First-principles data

Formula & Case & Functional & Remark & Mean harmonic wavenumber weighted by IR intensity [cm-1] \\
\hline
amorphous SiO2 surface model (OH coverage = 4.1 nm⁻²) & band of the bend of OH bonded to Si (mixed with the Si-O stretch of OH bonded to Si; the 2nd highest in wavenumber of 3 such; 2 modes per cell), 1.5 nm² cell & HSE06-D3(BJ) & such values missed their lab check in r2SCAN+rVV10; one small patch, and a learned potential made the glass & 996 \\